Calculated properties

1. gaseous SiCl3(dmp), dmp: 3-dimethylaminopropyl: PBE0-D3(BJ) shortest Si-Cl distance, centre to ligand 2.043 Å, max. Si-Cl bond length (central atom to ligand) 2.065 Å, distance from the central Si to the ligand C atom 1.860 Å, distance from the central Si to the ligand N atom 3.064 Å, central Si atomic charge from intrinsic atomic orbitals 1.14 e, q$_{Bader}$(Si), central atom 2.89 e
2. unsupported (-111) nanosheet comprising 2 cationic layers of m-ZrO$_{2}$ (P21/c), with 4 × (O replaced by 2 F) on each face per 44 Å² cell: PBEsol on r2SCAN+rVV10 geometries (remark: not checked against measurements; it may have no barrier to the lower form; only metastable) E$_{surf}$ (mean of both faces, relative to the crystal and free HF and H2O at 0 K) -0.89 J/m2, total energy referenced to the monoclinic (P21/c) bulk crystal and isolated HF and H$_{2}$O at T = 0 K -614.1 meV per cation, ΔE$_{rxn}$ per O exchanged for 2 F (clean-slab reference, HF consumed, H$_{2}$O formed, negative if favored) -1.346 eV, size of the vacuum-level shift from one face to the other 0.05 eV
3. ruthenium (Ru) (P6$_{3}$/mmc, hexagonal), freestanding nanowire (growth direction [10-10], diameter 0.86 nm), 20 atoms per repeat: RPBE on rescaled r2SCAN geometries (remark: functionals differ widely on its moments) highest atom-resolved magnetic moment 0.57 Bohr magnetons, lowest signed atom-resolved magnetic moment (positive along the largest moment) 0.03 Bohr magnetons, sum of local magnetic moments per 20-atom cell 3.84 Bohr magnetons
4. body-centered cubic tungsten, single vacancy ($\mathrm{V_{W}}$), in the lowest form on its migration path: RPBE (remark: the same calculation in PBEsol missed its lab check) principal value of the isotropic elastic dipole tensor, P (positive = expansive) -9.9 eV
5. pristine Mo(110), reaction Mo(cht)(CO)3 → Mo(cht)(CO)2* + CO* (Mo(cht)(CO)3 = tricarbonyl(cycloheptatriene)molybdenum) at a full inhibitor layer of pyridine (bound by pyridine → C5H4N* + ½ H2; 4.6 per nm²), 1.54 nm² cell: r2SCAN+rVV10 (remark: not checked against measurements; a spectator ligand has slipped on or left its metal; the inhibitors move aside, over an unknown barrier) final-state energy with products adsorbed, relative to reactants at infinite separation -1.03 eV
6. gas-phase dissociative electron attachment e⁻ + RhCp(CO)(PF3) → RhCp(PF3)⁻ + CO: r2SCAN-D4//ωB97X-D3(BJ) (remark: not checked against measurements) minimum energy thermochemically required for the reaction at 0 K 0.86 eV
7. interstitial H in a non-crystalline In-Ga-Zn mixed oxide (In:Ga:Zn = 1:3:6 by moles of metal), 154-atom sample no. 3: DD-PBE0 + transition-state theory with r2SCAN prefactors (remark: a learned potential made the glass; the activation energy is too high, to judge by measurements) lg(D / cm² s⁻¹) at 100 °C for q = +1 -17.8, lg(D / cm² s⁻¹) at 200 °C for q = +1 -14.5, lg(D / cm² s⁻¹) at 300 °C for q = +1 -12.3, lg(D / cm² s⁻¹) at 400 °C for q = +1 -10.7
8. bare Si(100), with buckled dimers (p(2×2)), Cr atom (bonded to 6 C) of intact adsorbed Cr(CO)6, coverage 0.85 per nm²: HSE06 ΔSCF on r2SCAN+rVV10 geometries (remark: not checked against measurements; less sure, as electrons probably drifted into a level that the hole pulls down; less sure for a transition metal in a compound) Cr 2p3/2 XPS peak shift in binding energy, referenced to Cr with 6 bonded C neighbours in Cr(CO)$_{6}$ vapour -1.42 eV
9. gaseous PH2(iPr), name: isopropylphosphine: B2GP-PLYP-D3(BJ)//ωB97X-D3(BJ) (remark: not checked against measurements) adiabatic ionisation energy 8.56 eV
10. an isolated pair of neutral P and Rh atoms, lowest electronic state found, head-on collision, by centre-of-mass energy: scalar-relativistic PBE0 (remark: not checked against measurements) r$_{min}$ at 1000 eV 0.538 Å, r$_{min}$ at 3000 eV 0.3668 Å
11. reaction Ti(N(CH3)2)2Cl2(g) + 5/2 [AlI3]2(g) + 13/2 H2(g) → Al3Ti(s) + 2 AlCl(g) + 2 CH3NCH2(g) + 15 HI(g): rev-vdW-DF2 (remark: this method missed its lab check, putting depositions too far uphill) ΔE$_{rxn}$ (electronic) 21.44 eV, Gibbs free energy of reaction at 200 °C and 1 bar partial pressure of each gas 14.16 eV, Gibbs free energy of reaction at 300 °C and 1 bar partial pressure of each gas 12.84 eV, Gibbs free energy of reaction at 400 °C and 1 bar partial pressure of each gas 11.54 eV
12. am-InGaZnO$_{4}$, O atom (neighbours Zn at 1.93 Å (which has 5 O), Zn at 1.96 Å (4 O), Zn at 2.13 Å (4 O), In at 2.36 Å (6 O)), defect-free, quenched sample 8, 1 eV broadening, energy scale calibrated to ZnO's measured peak: r2SCAN with a full core hole (remark: such values missed their lab check; a learned potential made the glass) onset energy of the oxygen K-edge NEXAFS spectrum at the 0.25 Mb level 531.61 eV, normalized first moment of the O K-edge XAS spectrum over 528–548 eV 538.48 eV, O K-edge NEXAFS peak position (1st of 2) 533.5 eV, hν at the 2nd of 2 O K-edge absorption maxima 537.8 eV
13. tantalum nitride (TaN) (P-6m2, hexagonal), WC-type structure, in shear on (10-10) along [0001], other stresses relaxed: RPBE (remark: the same calculation in r2SCAN missed its lab check) ideal shear strength τ$_{max}$ (first peak of true stress vs. strain) 23.4 GPa
14. elementary step Mo(NH)F$_{6}$* → Mo(NH)F$_{5}$* + F* on β-Mo$_{2}$N(001) (Mo/N termination): rev-vdW-DF2 (remark: this method puts whole depositions too far uphill) reaction energy relative to isolated adsorbed species, without coadsorbate interactions -1.37 eV
15. antipolar orthorhombic (Pbca) Hf0.5Zr0.5O2 with Y on 6.25% of the cation sites and compensating vacancies on 1.56% of the O sites, clamped to the polar phase's (001) plane at -3% biaxial strain, in its own lowest orientation, one quasi-random Hf15Zr15Y2O63 cell: DFT (PBEsol) (remark: not checked against measurements) calculated E$_{g}$ (counting any defect levels) 3.52 eV
16. a-InGaZnO (In:Ga:Zn = 4:1:1), O atom (bonded to 4 In; 2.92 Å from the defect) at interstitial H (charge -1; as a hydroxyl; nearest metals In at 2.4 Å, Zn at 2.5 Å, In at 2.5 Å, In at 2.8 Å and In at 2.9 Å): r2SCAN meta-GGA (remark: not checked against measurements; a learned potential made the glass; metals trap two of the electrons, and in HSE06 such forms are almost never as stable as charge +1; includes a lasting rearrangement of the glass; without the cell's charged background, about 0.2 eV higher per unit of positive charge; with the core hole its sign may differ) initial-state oxygen 1s core-electron binding energy minus its mean value in the film without defects 0.29 eV, ΔE$_{B}$(O 1s, initial state) with respect to the same site in the defect-free cell -0.33 eV